{"formula": "bare C54-TiSi2(001)", "case": "reaction Mo(NMe2)4 → C8H23MoN4* + H* (by C-H scission; Mo(NMe2)4 = tetrakis(dimethylamido)molybdenum), 1.57 nm² cell", "xc": "r²SCAN+rVV10", "remark": "other bonds change too; the slab has a lower form", "Bader partial charge on the reacting Ti atom in the transition-state structure [e]": 1.35, "Bader partial charge on the reacting C atom in the transition-state structure [e]": 0.06, "Bader partial charge on the reacting H atom in the transition-state structure [e]": -0.33}
{"formula": "Mo(110), with half a layer of O in threefold hollows (2×1)", "case": "F atom (bonded to 3 Mo of the surface; one of 2 alike) of reacted MoF6 (split into F4Mo (on Mo and O) and 2 × F (on Mo)), coverage 0.89 per nm²", "xc": "RPBE ΔSCF on r²SCAN+rVV10 geometries", "remark": "its lab check passed, but had no case like this; other products may be lower", "F 1s core-level binding energy relative to E_F (calibrated against one experimental peak) [eV]": 684.51}
{"formula": "amorphous oxide with a metal composition of In:Ga:Zn = 5:1:6", "case": "O atom (neighbours Zn at 1.95 Å (which has 4 O), Zn at 1.98 Å (4 O), Zn at 1.99 Å (3 O), Zn at 2.00 Å (4 O); 2.34 Å from the defect) at an O vacancy (charge 0; the missing O was bonded to 1 In and 3 Zn; nearest metals In at 1.5 Å, Zn at 1.8 Å, Zn at 1.9 Å, Zn at 2.6 Å and Zn at 3.0 Å)", "xc": "LAK with a full core hole on r²SCAN geometries", "remark": "such values missed their lab check; a learned potential made the glass", "O K-edge absorption onset shift relative to the same atom without the defect [eV]": -0.05, "O K-edge XAS spectral centroid relative to that of the same atom in the absence of the defect [eV]": -0.41}
{"formula": "amorphous Ta2O5 surface bearing 4.7 OH groups per nm²", "case": "reaction Mo(NMe2)4 → Mo(NMe2)3* + NMe2* (with one of the surface's OH2 pulled off it and onto the Mo in the product's settled form; Mo(NMe2)4 = tetrakis(dimethylamido)molybdenum), cell footprint 1.27 nm²", "xc": "rev-vdW-DF2//r²SCAN+rVV10", "remark": "r2SCAN+rVV10 missed its lab check on barriers; from a constrained structure, not a true saddle; one patch of a glass that a learned potential made; the slab has a lower form", "activation barrier relative to the adsorbed state [eV]": -0.05, "apparent barrier (transition state vs. separated reactants) [eV]": -1.43}
{"formula": "adsorbate-free Si(001)-(2×1)", "case": "reaction PH3(g) → PH2* + H* (dissociative adsorption; PH2 goes to the Si atom and H to the P atom) at the two atoms of one dimer (bare Si and bare P), cell cross-section 2.36 nm² parallel to the surface", "xc": "HSE06-D3(BJ)//r²SCAN+rVV10", "remark": "r2SCAN+rVV10 missed its lab check on barriers; a lower path may exist; its electronic state is in doubt", "apparent activation energy (TS relative to the separated reactants) [eV]": -0.14, "reverse barrier [eV]": 1.43}
{"formula": "single K atom on freestanding 1T-TiS2 monolayer with two S vacancies at nearest sites on opposite faces", "xc": "r²SCAN+rVV10", "remark": "this method missed its lab check; the empty opening is metastable; a site away from the opening is lower", "E_bind at the most favourable binding site, free-atom reference, positive when bound [eV]": 3.09, "relative energy of the deepest site (zero: K atom in its bulk) [eV]": -2.17, "energy at the most stable site relative to an adatom on the pristine sheet [eV]": 0.36}
{"formula": "gas-phase reaction NH3 + Si(OH)3(Si(OH)3) → SiH(OH)3 + Si(OH)3(NH2)", "case": "second reactant: a molecular model of an oxygen vacancy, which is an Si-Si bond; surface modeled: silica", "xc": "CCSD(T)//ωB97X-D3(BJ)", "remark": "not checked against measurements; another of the model's groups binds in the highest saddle, which may lie too low; one step's saddle wasn't found in DFT", "relative enthalpy ΔH of the singlet TS in step 1 of 2 at 298 K (separated reactants as zero) [kJ mol⁻¹]": 87.7}
{"formula": "beta-Ga2O3", "sg": "C2/m", "case": "P on O's site, on the 4i site with 3 Ga neighbours at a mean 1.87 Å, with the pure elements as reservoirs", "xc": "r²SCAN with HSE06 band edges", "remark": "not checked against measurements", "energy of defect formation with the Fermi level at the gap centre [eV]": 5.07, "ground-state defect charge for E_F − E_V = E_g/2 [e]": 1}
{"formula": "amorphous InGaZnO4 of low density (5.53 g/cm³)", "case": "O atom (bonded to 2 In and 3 Zn; 3.65 Å from the defect) at interstitial H (charge -1; as H on metal; nearest metals In at 1.8 Å, In at 2.0 Å, In at 3.3 Å, Zn at 3.4 Å and Ga at 3.4 Å)", "xc": "DFT-r2SCAN", "remark": "such values missed their lab check; a learned potential made the glass; usually not the lowest form at this charge", "nuclear quadrupole coupling constant C_Q of ¹⁷O [MHz]": -1.59, "η_Q": 0.61}
{"formula": "Si", "case": "Al_Si–Ga_Si center, charge -1, spin 1/2, about C3v symmetry, nucleus: Ga with 3 Si at 2.37 Å and 1 Al at 2.60 Å, part of the defect and with the most spin", "xc": "DD-PBE0 on HSE06 geometries", "atomic spin population (Voronoi partitioning) [electrons]": 0.251}
{"formula": "polar orthorhombic (Pca21) ZrO2 with Lu on 6.25% of the cation sites and compensating vacancies on 1.56% of the O sites", "case": "(001) film at 0% biaxial strain, one quasi-random Zr30Lu2O63 cell", "xc": "r²SCAN+rVV10", "mean Born dynamical charge of Lu [e]": 3.87, "mean Born dynamical charge of Zr [e]": 5.34, "mean Born dynamical charge of O [e]": -2.67}
{"formula": "amorphous LaAlO3", "case": "reaction La-O + NH3 → La-NH2 + H-O of one molecule with one La-O bond, at one 2.33 Å bond picked as typical, with the attacked La bonded to 7 O, and the leaving O to 1 Al and 2 La at angles of 98° and 131° to the bond", "xc": "transition-state theory on r²SCAN+rVV10", "remark": "not checked against measurements; a learned potential made the glass; other bonds change too; the search is unsure in glasses with a metal; no tunnelling or back reaction", "log10 of the rate constant in s⁻¹ from the pre-reaction complex at 400 °C": 11.8, "log10 per-bond rate (s⁻¹, equilibrated with 1 bar of gas, 400 °C)": -8.3, "log10 of the rate constant in s⁻¹ from the pre-reaction complex at 900 °C": 12.4, "log10 per-bond rate (s⁻¹, equilibrated with 1 bar of gas, 900 °C)": -2.8}
{"formula": "Ru(cyclo[C(CHCH3)CHCHCHCH])/Ru(0001)", "xc": "rev-vdW-DF2", "shortest Ru(adsorbate)–Ru(surface) bond length [angstrom]": 2.29, "minimum adsorbate–surface C–Ru distance [angstrom]": 2.12, "r_max(C–C), adsorbate-internal bonds [angstrom]": 1.51, "Ru-C bond length of the adsorbed species [angstrom]": 2.06, "C-H bond length of the adsorbed species [angstrom]": 1.15}
{"formula": "atomic P on the Si-terminated MnP-type RhSi(011) surface", "case": "axes b < a < c, 1.3 P atoms/nm², most stable site", "xc": "BEEF-vdW on rescaled rev-vdW-DF2 geometries", "remark": "the same calculation in rev-vdW-DF2 missed its lab check on pure metals", "phosphorus adsorption energy ΔE_ads referenced to PH3(g) − 3/2 H2(g) (negative values are exothermic) [eV]": -0.84}
{"formula": "ordered Hf0.5Zr0.5O2", "sg": "Pc, #7", "case": "Co_Hf center, N↑ − N↓ equivalent to 3 μB at q = -2 and 2 μB at q = -3", "xc": "DFT-r2SCAN", "remark": "such values missed their lab check", "structural relaxation energy of the q = -2 state from the atomic positions of the q = -3 state [eV]": 1.26, "S_HR in charge state -2, from the geometry of charge state -3": 48, "ħΩ (charge -2, -2/-3 configuration coordinate) [meV]": 22, "ħΩ (charge -3, -2/-3 configuration coordinate) [meV]": 17}
{"formula": "amorphous TiO2 surface bearing 4.1 OH groups per nm²", "case": "reaction O-H* + HfCl4 → O-HfCl3* + HCl at a full inhibitor layer of (dimethylamino)trimethylsilane (bound by SiMe3(NMe2) + H* → SiC3H9* + C2H7N; 3.4 per nm²), less one molecule per cell,, cell footprint 1.46 nm²", "xc": "rev-vdW-DF2//r²SCAN+rVV10", "remark": "not checked against measurements; one patch of a glass that a learned potential made", "apparent barrier (transition state vs. separated reactants) [eV]": -0.54, "activation barrier relative to the adsorbed state [eV]": 0.80, "ΔE‡ shift of the TS level by the inhibitor (inhibited − uninhibited, best site on each) [eV]": 0.63, "ΔE_rxn (separated reactants → adsorbed products) [eV]": -0.77, "reaction energy including product desorption, relative to the separated reactants [eV]": -0.55}